First-principles data

Task: estimate the HSE06 hybrid DFT result for tetragonal ordered Rb$_{1.5}$Li$_{0.5}$O (P4$_{2}$/mnm).
Answer: theoretical band-gap energy 2.63 eV

Task: estimate the HSE06 hybrid DFT result for monoclinic AgAuBr$_{2}$Cl$_{2}$ (C2/c).
Answer: theoretical band-gap energy 1.59 eV

Task: estimate the r2SCAN+rVV10 result for K2Al2As2O7 (Cm).
Answer: theoretical band-gap energy 3.82 eV

Task: estimate the HSE06 hybrid DFT result for rhombohedral Cu$_{4}$BS$_{3}$ (R-3).
Answer: theoretical band-gap energy 1.83 eV

Task: estimate the HSE06 hybrid DFT result for tetragonal Ca$_{2}$Y$_{2}$BeN$_{4}$ (I4/mmm).
Answer: theoretical band-gap energy 1.59 eV

Q: What does r2SCAN+rVV10 give for orthorhombic CoAs$_{2}$P (Immm)?
A: The theoretical band-gap energy is 0.07 eV.

Q: What does r2SCAN+rVV10 give for rhombohedral Li$_{4}$AgI$_{5}$ (R3m)?
A: The theoretical band-gap energy is 1.89 eV.

Q: What does GGA-PBE give for tetragonal ErSbTe (P4/nmm) (remark: 4f levels left out)?
A: The theoretical band-gap energy is 0.00 eV.

Task: estimate the PBE0 result for rhombohedral Be$_{3}$Sc$_{2}$F$_{12}$ (R-3c).
Answer: theoretical band-gap energy 10.26 eV

Q: What does HSE06 hybrid DFT give for tetragonal Sn$_{5}$Sb$_{2}$Te$_{8}$ (I4/mmm)?
A: The theoretical band-gap energy is 0.00 eV.

When ZnIn2S4 (phase not stated) is measured, the band gap is 2.99 eV (single crystal, 91 K).
Task: estimate the HSE06 hybrid DFT result for orthorhombic ZnIn$_{2}$S$_{4}$ (Cmc2$_{1}$).
Answer: theoretical band-gap energy 2.60 eV

Q: What does r2SCAN meta-GGA give for hexagonal LiIn (P6$_{3}$/mmc)?
A: The theoretical band-gap energy is 0.00 eV.